DFT results

Ba (barium), slab model of the (0001) surface, slab thickness of about 14 Å
functional: HSE
theoretical electronic band gap: 0.0 eV